DFT results

With MACE-MPA-0 (machine-learned potential), we obtain for Sn3Si5 in R3m a compression modulus of 71 GPa.